the reaction RuO(CH2CHCHCH2)* → Ru(CH2CHCHCH2)* + O* on Ru(0001) | harmonic transition-state theory on rev-vdW-DF2 (remark: this method missed its lab check on barriers) | log10 k_fwd (s⁻¹) at 200 °C: 9.9 | log10 k_fwd (s⁻¹) at 300 °C: 10.4 | log10 k_fwd (s⁻¹) at 400 °C: 10.8 | lg(k_rev/s⁻¹) at 300 °C, site-normalised, unit coverages: 8.6
the reaction BHBr2* → BHBr* + Br* on Mo(111) | harmonic transition-state theory on r2SCAN+rVV10//rev-vdW-DF2 (remark: the same calculation in rev-vdW-DF2 missed its lab check on barriers; a reactant or product has no intact minimum; further bonds break past the saddle) | log10 k_fwd (s⁻¹) at 200 °C: 12.3 | log10 k_fwd (s⁻¹) at 300 °C: 12.4 | log10 k_fwd (s⁻¹) at 400 °C: 12.5 | reactive sticking coefficient at 300 °C (log10): 0.0
reaction Rh(MeCp)(chd)* + O* → Rh(cyclo[C(CH2)CHCHCHCH])(chd)* + OH* on Rh(111), chd: 1,3-cyclohexadiene | harmonic transition-state theory on r2SCAN+rVV10//rev-vdW-DF2 (remark: the same calculation in rev-vdW-DF2 missed its lab check on barriers; the slab's lower magnetic state isn't used) | log10 of the site-normalized forward rate constant in s⁻¹ at unit coverages, 200 °C: 2.1 | log10 of the site-normalized forward rate constant in s⁻¹ at unit coverages, 300 °C: 3.9 | log10 of the site-normalized forward rate constant in s⁻¹ at unit coverages, 400 °C: 5.2 | lg(k_rev/s⁻¹) at 300 °C, site-normalised, unit coverages: -14.6